DFT results

polar orthorhombic Hf0.5Zr0.5O2(111) thin film (space group Pca2_1) with iridium (111) top and bottom electrodes shorted together, 6 cation planes thick, ordered alloy, fcc Ir strained to fit the film, abrupt single-domain model, polarization counted from cubic fluorite, with 1/2 F added for each outermost cation at its top interface, polarized toward the top interface; PBEsol on r²SCAN+rVV10 geometries (remark: not checked against measurements; includes any change in the interface's reconstruction); energy change from the stoichiometric interface (relative to F2 at 0 K, uncorrected): -3.01 eV per F added